Formula & Symmetry & System & Method & Strain energy [meV per atom] & avg. in-plane stress (+ = tension) [GPa] \\
\hline
Ga$_2$AlP$_2$As & I$\bar{4}$m2, #119 & (001)-plane biaxial strain: -1.5% & PET-OMAD-S (machine-learned potential) & 3.431 & -1.778 \\
full-Heusler NbFe$_2$Al & - & (110)-plane biaxial strain: +2% & DFT (r2SCAN) & 13.74 & 8.611 \\
In$_5$NP$_2$As$_2$ & R3m, #160 & biaxially strained by -2.4% in the (0001) plane, cell otherwise fixed & r²SCAN+SOC & 15.05 & -4.285 \\
SiSe$_2$ & I$\bar{4}$2d, #122 & (001)-plane biaxial strain: +1.2% & DFT-PBEsol & 0.320 & 0.219 \\